First-principles data

crystal	symmetry	system	functional	remark	result
gaseous CoCl2Br	-	name: bromodichlorocobalt	CCSD(T)//ωB97X-D3(BJ)	not checked against measurements; not a one-electron transition, so may not be a spectrum's first strong band	VEA 4.12 eV; vertical detachment energy of the anion 4.84 eV
interstitial O in amorphous In-Ga oxide (In:Ga = 1:1)	-	charge 0, as a peroxide ion, with O bonded to Ga at 1.95 Å, and O bonded to Ga at 1.92 Å, Ga at 1.96 Å	DFT-r2SCAN	a learned potential made the glass	distance between the two bonded oxygen atoms 1.476 Å; maximum harmonic wavenumber ν̃_max of the defect atoms, host held fixed 899 cm^-1; average partial charge of that oxygen from Bader analysis -0.72 e
neutral Br atom interacting with a neutral Mo atom in vacuum	-	lowest-energy state found, classical scattering from the repulsive branch, as a function of c.m. collision energy	scalar-relativistic PBE0	not checked against measurements	transport cross section at 100 eV 4.73 Å²; transport cross section at 300 eV 2.96 Å²; transport cross section at 1000 eV 1.57 Å²; transport cross section at 3000 eV 0.828 Å²
the reaction Mo(CO)6* → Mo(CO)5* + CO* on Mo(110) precovered with 4.6 CO per nm²	-	1.75 nm² cell	rev-vdW-DF2	this method missed its lab check on clean surfaces' barriers; the barrier may be too high, as the path starts above the reactants' lowest state	activation energy (E_a) relative to the adsorbed reactant state 0.46 eV; transition-state energy relative to the gas-phase reactant -3.95 eV; ΔE_TS relative to the clean surface (gas-phase reference for both) 0.66 eV
interfacial Ge dangling bond (Si₂Ge back-bonds) at SiO₂ on unstrained Si₀.₇₅Ge₀.₂₅(001)	-	1.4 Å into the Si0.75Ge0.25 from interface 1, total charge 0, reaction: Ge• + H2 → Ge-H + H	DFT-r2SCAN	one path at one site in one model; the released atom ends up bonded, not free; the reactants have a lower arrangement; the same calculation in HSE06 missed its lab check	E_TS − E_IS 1.27 eV; ΔE = E_final − E_initial 0.39 eV
bare Ir(111) slab	-	F atom (bonded to Ir of the surface) of adsorbed atomic F, at a coverage of 0.98/nm²	PBEsol ΔSCF on r2SCAN+rVV10 geometries	its lab check passed, but had no case like this	F 1s XPS peak position on a Fermi-referenced binding-energy scale calibrated with one measured line 681.95 eV
gas-phase dissociative electron attachment e⁻ + HfF4(NHMe2) → HfF3(NHMe2) + F⁻	-	-	ωB97M-V//ωB97X-D3(BJ)	not checked against measurements	thermochemical threshold at 0 K 3.73 eV
third transition state in the aqueous cleavage of the B-O bond of B(OH)2-OSi(OH)3 (a cluster model of borosilicate glass) by water (helped by ethylenediamine)	-	3 further explicit waters, etchant at 1 mol/L, associative path; at this point: B-O breaks	B3LYP-D4/C-PCM	-	B–O distance to the leaving group 2.132 Å; imaginary-mode frequency ν_i (magnitude) 175 cm^-1
initially bare bixbyite In2O3(111), after adsorbing 2.3 H per nm²	-	1.78 nm² cell	r2SCAN+rVV10	electrons probably enter the slab's conduction band, so it's sensitive to the cell and method	mean net atomic charge (Bader) before modification, surface In that gains 1 added H neighbours 1.89 e; mean net atomic charge (Bader) after modification, surface In with 1 added H neighbors 1.73 e; mean In–O back-bond length before modification, for back bonds that stay intact, surface In bonded to 1 of the added H 2.144 Å; mean interatomic distance along intact In–O back bonds in the modified surface, for surface In binding 1 added H 2.275 Å
clean Si(001)-(2×1)	-	reaction SiH3Cl(g) → SiH2Cl* + H* (dissociative adsorption; SiH2Cl goes to the Ge atom and H to the Si atom) at the two atoms of one dimer (bare Si and bare Ge), 2.36 nm² surface cell	HSE06-D3(BJ)//r2SCAN+rVV10	not checked against measurements	energy of adsorption before reaction, with negative values for bound states -0.59 eV; reaction energy relative to the separated reactants -2.13 eV
gaseous VO(NH2)2	-	name: diamidooxovanadium	ωB97X-D3(BJ)	-	r(V-O) 1.563 Å; centre-to-ligand V–N distance 1.859 Å; N-V-N bond angle 125 °; nitrogen–vanadium–oxygen angle 118 °
amorphous Al₂O₃ surface bearing 7.2 OH groups per nm²	-	reaction C6H13S* + H* → HexSH at a full inhibitor layer of hexanethiol (bound by HexSH + OH* → C6H13S* + H2O; 4.5 per nm²), 1.11 nm² supercell	transition-state theory on rev-vdW-DF2//r2SCAN+rVV10	r2SCAN+rVV10 missed its lab check on layers' densities and losses; one patch of a glass that a learned potential made; the slab has a lower form	lg(r_net / s⁻¹) per site, competing pathways excluded, T = 150 °C -0.1; lg(r_net / s⁻¹) per site, competing pathways excluded, T = 250 °C 3.6; lg(r_net / s⁻¹) per site, competing pathways excluded, T = 350 °C 5.5; lg(r_net / s⁻¹) per site, competing pathways excluded, T = 450 °C 6.6
VO(OiPr)3 adsorbed on bare Cu(111)	-	undissociated, 0.67 molecules/nm²	rev-vdW-DF2	the same calculation in r2SCAN+rVV10 missed its lab check	energy of adsorption, negative when adsorption is favorable -1.34 eV
gas-phase dissociative ionization e⁻ + SiMe2(NH2) → SiMe2⁺ + NH2 + 2 e⁻	-	-	B2GP-PLYP-D3(BJ)//ωB97X-D3(BJ)	not checked against measurements	thermochemical threshold at 0 K 11.11 eV
reaction GeClI(g) → GeI(g) + Cl(g)	-	-	r2SCAN-D4//ωB97X-D3(BJ)	not checked against measurements	BDE(0 K) 3.98 eV
the reaction Ru(CH2CHCH2)2* → Ru(CH2CHCH2)(CH2CCH2)* + H* on Ru(0001)	-	-	optB88-vdW//rev-vdW-DF2	the same calculation in rev-vdW-DF2 missed its lab check; the barrier may be far too high, as the path may not begin at the reactant's lowest pose	activation energy (E_a) relative to the adsorbed reactant state 0.65 eV
F-terminated m-HfO₂(1̄11) (18.3 F nm⁻²)	-	reaction Hf* + F* + SiBr4(g) → HfBr* + SiFBr3(g) at a top Hf atom (originally bonded to already come out onto the surface, 6.3 Å from its site, and has 6 F), rebuilt surface geometry, in-plane cell area 1.31 nm²	ωB97M-V//r2SCAN+rVV10	not checked against measurements; the surface has many rebuilt forms, and lower ones may exist; the surface is metastable, as it has a lower form	reaction energy of the ligand's uptake -0.56 eV
reduced-density amorphous InGaZnO₄ (ρ = 5.53 g cm⁻³)	-	O atom (neighbours In at 2.04 Å (which has 5 O), In at 2.10 Å (5 O), In at 2.15 Å (6 O); 3.01 Å from the defect) at an O vacancy holding one H (charge 0; as H on metal; the missing O was bonded to 1 In and 2 Zn; nearest metals Zn at 1.3 Å, Zn at 2.1 Å, In at 2.1 Å, Ga at 3.1 Å and Zn at 3.7 Å)	DFT-r2SCAN	a learned potential made the glass; it may ionize in a larger cell; this form is never the stable one in HSE06	spin-up minus spin-down s-electron count in the atomic PAW sphere 0.006 electrons; α minus β p-electron population in the atom's PAW sphere 0.069 electrons
H₂PO₄⁻-induced splitting of In(OH)₂(H₂O)-OIn(OH)₂(H₂O) (In₂O₃ model cluster) at its In–O bond under aqueous conditions	-	1 M etchant, 3 more waters treated explicitly, bond from the metal to the incoming group forms first	B3LYP-D4/C-PCM	this method missed its lab check; the metal has fewer neighbors than in many solids, so may react far more easily than its film; the metal may hold too few waters; ωB97M-V's barriers on metals are below measured ones; forms with a further bridge, which can be much lower, were left out	rise in G at 25 °C evaluated between the same two points as the ωB97M-V barrier 44.1 kJ/mol
gaseous Ta(OEt)4	-	name: tetraethoxotantalum	ωB97X-D3(BJ)	-	zero-point energy E_ZP 7.686 eV
amorphous In-Ga-Zn-O (In:Ga:Zn = 5:1:3)	-	O atom (bonded to 1 In and 3 Zn; 3.63 Å from the defect) at interstitial H (charge -1; as a hydroxyl; nearest metals Zn at 2.6 Å, In at 2.6 Å, Zn at 3.0 Å, In at 3.0 Å and In at 3.2 Å)	DFT-r2SCAN	such values missed their lab check; a learned potential made the glass; it may ionize in a larger cell; metals trap two of the electrons, and in HSE06 such forms are almost never as stable as charge +1; includes a lasting rearrangement of the glass	¹⁷O quadrupolar coupling constant C_Q -2.49 MHz; asymmetry parameter η of the electric field gradient tensor 0.55
Al1 Cu3	Pmmn	Cu vacancy defect (Vac_Cu), Cu(4e) site, setting with a < b	LAK + defect scattering theory	not checked against measurements	Tr(Δρ_0)/(3c) (c → 0) 3.34 μΩ cm per at.%
the reaction Rh(C2H4)2(acac)* + O* → Rh(CH3C(O)CHC(CH2)O)(C2H4)2* + OH* on Rh(111)	-	acac: acetylacetonate	harmonic transition-state theory on r2SCAN+rVV10//rev-vdW-DF2	the same calculation in rev-vdW-DF2 missed its lab check on barriers; the slab's lower magnetic state isn't used	log10 k_fwd (s⁻¹ per site, unit coverages) at 200 °C 2.5; log10 k_fwd (s⁻¹ per site, unit coverages) at 300 °C 4.3; log10 k_fwd (s⁻¹ per site, unit coverages) at 400 °C 5.6; log10 of the reverse rate coefficient in s⁻¹ per surface site at 300 °C, for unit coverages of the reacting species 1.7
β-Si₃N₄(0001) with a mixed termination of 6.0 NH₂ nm⁻² and 6.0 NH nm⁻²	-	etch step (*N)2(*NH)ZrF + HF(g) + H2O(g) → (*N)2ZrF2···*NH2 + H2O(g) (HF adding across the Zr-N back bond (to *NH), with H2O as the proton's relay; Zr in place of the reacting Si atom; the site also has a dative bond to *NH), 1.50 nm² surface cell	HSE06-D3(BJ)//r2SCAN+rVV10	r2SCAN+rVV10 missed its lab check on barriers	activation energy from the adsorbed state 0.41 eV; TS energy relative to isolated reactants -0.76 eV; backward activation energy E_a,b (adsorbed products as reference) 1.09 eV